| Formula | Case | Theory | Remark | Result |
|---|---|---|---|---|
| gas-phase dissociative ionization e⁻ + SnEt4 → SnEt3 + C2H5⁺ + 2 e⁻ | - | PBE0-D3(BJ)//ωB97X-D3(BJ) | not checked against measurements | thermochemical threshold at 0 K 10.81 eV |
| wurtzite ZnO | complex of a silicon substitutional on zinc and a vacancy on the zinc sublattice, charge +1, spin 1/2, about C1 symmetry, nucleus: Zn with 4 O at 1.94 to 2.00 Å, 2.0 Å from the atom with the most spin, the lower in isotropic coupling's size of 2 such | PBEsol on HSE06 geometries | the isotropic part lacks core polarization | ⁶⁷Zn Fermi contact parameter a -13.6 MHz; axial hyperfine parameter b(⁶⁷Zn) (where A∥ = a + 2b) -1.74 MHz |
| amorphous SiO2 with 4.1 OH per nm² | reaction O-H* + MoO2Cl2 → O-MoO2Cl* + HCl at a full inhibitor layer of 1,2,4-triazole (bound by triazole + OH* → C2H2N3* + H2O; 3.4 per nm²), 1.45 nm² cell, gas at 10 Pa | transition-state theory on rev-vdW-DF2//r2SCAN+rVV10 | not checked against measurements; one patch of a glass that a learned potential made; the slab has a lower form; with estimated vibrations | log10(k/s⁻¹) from the adsorbed state at 400 °C -5.6 |
| elementary step CH3OH* → CH3O* + H* at the Al/Co-terminated (110) surface of CoAl | - | rev-vdW-DF2 | - | breaking O-H bond distance at the TS 1.24 angstrom; magnitude of the imaginary vibrational wavenumber at the saddle point, slab kept rigid 1129 1/cm; q_Bader(ads) at the TS -0.43 e; ΔZPE‡ (forward) -0.22 eV |
| non-crystalline HfO2 with 6.7 surface OH groups per square nanometer | HfCl4 adsorbed on a full inhibitor layer of trimethoxy(phenyl)silane (bound by SiPh(OMe)3 + H* → SiC8H11O2* + CH4O; 2.5 per nm²), less one molecule per cell,, 1.19 nm² supercell | transition-state theory on HSE06-D3(BJ)//r2SCAN+rVV10 | not checked against measurements; one patch of a glass that a learned potential made; the reference layer relaxed to a lower form; with estimated vibrations | Arrhenius desorption activation energy of the intact molecule at 250 °C 2.62 eV; log10 k_des (k_des in s⁻¹) for desorption of the intact molecule at 150 °C -12.9; log10 k_des (k_des in s⁻¹) for desorption of the intact molecule at 250 °C -7.0; log10 k_des (k_des in s⁻¹) for desorption of the intact molecule at 350 °C -2.9 |
| atomic bromine adsorbed on the clean (0001) facet of Ru | θ = 0.99 nm⁻² | vdW-DF2 | the same calculation in r2SCAN+rVV10 missed its lab check | adsorption energy, defined as E(adsorbate/surface) − E(surface) − E(free adsorbate) -3.16 eV; adsorption energy referenced to half a gas-phase Br2 molecule -2.11 eV |
| the reaction SiBrCl* → SiCl* + Br* on Si-terminated C49-TiSi2(021) (axes a < c < b) | - | harmonic transition-state theory on RPBE//rev-vdW-DF2 | the surface itself rearranges; no saddle, as the path falls straight to the products | log10 kf(200 °C) in s⁻¹ 8.9; log10 kf(300 °C) in s⁻¹ 9.5; log10 kf(400 °C) in s⁻¹ 10.0; log10(k_rev/s⁻¹) at 300 °C, per site at unit coverages 4.0 |
| reactant adduct in the vapor-phase protolysis step BCl3 + NH3 → BCl2NH2 + HCl | total electron spin 0 | PBE0-D3(BJ)//ωB97X-D3(BJ) | not checked against measurements | H(298 K) − ΣH(free reactants, 298 K) -106.0 kJ mol⁻¹ |